When KNp2Se6 (Immm) is calculated with GGA-PBEsol, the spin polarisation near the Fermi level is 94.34 % and the largest spin moment on one atom is 3.289 μB.
We ran HSE06 on Sr4RhAg3 (R-3m) (lattice fixed to that of Ca4RhAg3) and found that its calculated band gap is 0.00 eV.
When RuNiAl2 (P4/mmm) (+2% biaxial strain in the (100) plane) is calculated with LAK, the density of states within about 0.2 eV of the Fermi level is 0.197 states/eV per atom and the mean Fermi velocity is 6.941 10⁵ m/s.
We ran HSE06 on Ba6MgAg (I4/mmm) and found that its volume is 53.2 Å³/atom.
When MgGa6Al (P4/mmm) is calculated with GGA-PBEsol, the lowest optical phonon at the zone centre (negative if imaginary) is 39.37 cm⁻¹.
When C4H24F12N12Zr2 (P-1) is calculated with r²SCAN (remark: doubtful: the cell may not be fully relaxed), the lattice constant a is 8.162 Å, the lattice constant b is 8.230 Å, the lattice constant c is 9.988 Å and the density is 1.928 g/cm³.
We ran vdW-DF2 on FeV2TeS5 (Cm) and found that its net moment is 0.22 μB/atom.
We ran r²SCAN on TaMoW6 (Cmmm) and found that its volume is 16.1 Å³/atom.
We ran PET-MAD-S 1.6+D3(BJ) (machine-learned potential) on Bi3SbSe2Te4 (Pm) (-2% biaxial strain in the (010) plane) and found that its volume is 31.3 Å³/atom.
We ran GGA-PBEsol on Ca2CN2H2 (P-3m1) (remark: without LO-TO splitting) and found that its top optical phonon is 2115 cm-1.
When FeSn2 (Fmmm) is calculated with r²SCAN, the calculated band gap is 0.00 eV.
When Li4HF3 (Pm-3m) (+1.5% uniaxial strain along [111], other dimensions held) is calculated with LDA (remark: doubtful), the mean electron mass is 1.30 m_e.